First-principles data

## LaCrFeC2 (I-4m2)
DFT (r2SCAN) results
local magnetic moment on La: -0.10 μB
local magnetic moment on Cr: 1.27 μB
local magnetic moment on Fe: 1.56 μB
local magnetic moment on C: -0.11 μB

## C2Ga2Mo3V (P3m1)
DFT (r2SCAN) results
local magnetic moment on V: 0.36 μB

## Bi2CuO12Se4 (P2_1/c)
r²SCAN+U results
local magnetic moment on Cu: 0.71 μB

## Br6KMnTl2 (P-1)
r²SCAN+U+rVV10 results
local magnetic moment on Mn: 4.01 μB

## Fe9HfLa2 (R-3m)
DFT (r2SCAN) results
local magnetic moment on La: -0.37 μB
local magnetic moment on Hf: -0.59 μB

## Ag2CsO18P6 (C2/m)
DFT (r2SCAN) results
local magnetic moment on Ag: 0.27 μB

## inverse Heusler Fe2RuSi
DFT (r2SCAN) results
local magnetic moment on Ru: 0.38 μB
local magnetic moment on Si: -0.06 μB

## HgO8P2Pu (C2/m)
r²SCAN+U results
local magnetic moment on Pu: 3.56 μB

## BaMn2O9P2 (C2)
r²SCAN+U results
local magnetic moment on Mn: 3.26 μB

## cubic antiperovskite manganese copper nitride
DFT (r2SCAN) results
local magnetic moment on Mn: 3.18 μB
local magnetic moment on Cu: 0.05 μB
local magnetic moment on N: -0.06 μB
observed: Mn3CuN (tetragonal, P4/mmm): ordered moment 2.85 μB (for Mn, Mn I and II sites, approximate)

## Ag3Br2Cl6Te (C2/m)
r²SCAN+rVV10 results
local magnetic moment on Br: 0.06 μB

## FeMgSc4 (F-43m)
DFT (r2SCAN) results
local magnetic moment on Fe: 2.07 μB

## NpO8PoV2 (Imm2)
DFT (r2SCAN) results
local magnetic moment on Np: 3.04 μB
local magnetic moment on Po: 0.03 μB

## MnNp2Te6Tl3 (C2/m)
r²SCAN+rVV10 results
local magnetic moment on Mn: 4.45 μB
local magnetic moment on Np: 3.69 μB

## K2Np2PuS6 (C2/m)
r²SCAN+rVV10 results
local magnetic moment on Np: 3.43 μB
local magnetic moment on Pu: 4.48 μB

## Mn3V3Se8 (R-3m)
DFT (r2SCAN) results
local magnetic moment on V: 2.12 μB